Computed values

O6 Os1 Ra2 Y1 [I4/mmm], neutral antisite yttrium on the osmium sublattice (YOs), 40 atoms per supercell, pure elements as reference | r²SCAN+rVV10 (remark: not the ground state) | formation energy -3.04 eV